With DFT-PBEsol, we obtain for ZnMgTl2H6 in Fm-3m ((110) biaxial strain, ε = +1.6%) a theoretical bandgap energy of 0.64 eV.

With PBE0@PBE, we obtain for GaInPAs in P-4m2 ((001) biaxial strain, ε_∥ = +1.5%, ε_⊥ = 0) a theoretical bandgap energy of 1.64 eV.

With PBE0@PBE, we obtain for Ge4SSe2Te in Pm (Pm ordering, 22% unlike pairs) a theoretical bandgap energy of 1.63 eV.

With LDA (VWN), we obtain for Pb3Ge2 in R-3m a theoretical bandgap energy of 0.00 eV.

Calculations on CdCoSe2 in R3m with optB88-vdW yield a theoretical bandgap energy of 0.00 eV.

Calculations on ThTi2O6 in C2/c (+0.5% uniaxial strain along [010]) with hybrid DFT (HSE06) yield a theoretical bandgap energy of 4.91 eV.

Calculations on MgCd2Se3 in P21 (+0.5% uniaxial strain along [010]) with HSE03 yield a theoretical bandgap energy of 1.99 eV.

In experiments on C (Fd-3m), the band gap is 5.47 eV (diamond II). Calculations on diamond (C) with MS2 yield a theoretical bandgap energy of 4.79 eV.

Measurements on GaAs0.5Sb0.5 (alloy, F-43m) find a band gap of 0.81 eV. With r2SCAN+D4, we obtain for CuAu-ordered Ga2AsSb in P-4m2 a theoretical bandgap energy of 0.30 eV.

Calculations on W4Se5Te3 in P3m1 with DFT (LDA) yield a theoretical bandgap energy of 0.54 eV.

Calculations on an isolated sheet of GeS (in-plane ε_xx = ε_yy = +2%) with DFT-PBE yield a theoretical bandgap energy of 1.88 eV.

Calculations on Mo3WO12 in Pm with hybrid DFT (HSE06) yield a theoretical bandgap energy of 2.60 eV.

Calculations on RbO4I in F-43m (at 1.5 GPa) with PBE0 yield a theoretical bandgap energy of 4.48 eV.

Calculations on HfZrTi2S8 in P422 with hybrid DFT (HSE06) yield a theoretical bandgap energy of 0.97 eV.

With GW (G0W0@PBE), we obtain for Ti2PbBaO6 in Amm2 a theoretical bandgap energy of 3.76 eV.

Calculations on CaBaF4 in R-3m ((11-20) biaxial strain, ε = +1.5%) with HSE06@PBE yield a theoretical bandgap energy of 8.58 eV.